C2 Hg1 N2 Te2 (P21/c, No. 14) by GW (G0W0 from HSE06) -> calculated lowest direct band-gap energy E_dir 3.701 eV
Ba3 Ge2 S8 Sr1 (Pm, No. 6), at the lattice parameters of Ba3SrGe2Se8 by DFT (PBEsol) -> calculated E_g 2.33 eV
HfO2 (P42/nmc), at 2.5 GPa by r2SCAN meta-GGA -> bulk modulus B_0 218 GPa; vs observed: HfO2 (PbCl2 type, Pnma) at ambient pressure: bulk modulus = 340 GPa
Ca2 Mg4 S3 Te3 (C2/m, No. 12) by DFT-LDA -> average electron effective mass 0.41 m0
Cd1 Mg2 S1 Te2 (C222, No. 21) by HSE06 hybrid DFT (remark: without LO-TO splitting) -> highest Γ-point phonon frequency 307 cm⁻¹
N2 Sr1 Ta1 (R-3m, No. 166), at the lattice parameters of CaTaN2 by r2SCAN meta-GGA -> softest optical mode frequency at q = 0 (negative if unstable) 140.8 cm⁻¹
S2 Se1 Te3 Zn6 (P3m1, No. 156) by r2SCAN+D3(BJ) -> V/N 24.1 Å3/atom
monoclinic dicopper tin trisulfide, at p = 6 GPa by PET-MAD-S 1.6 (machine-learned potential) -> softest optical mode frequency at q = 0 (negative if unstable) 42.62 cm⁻¹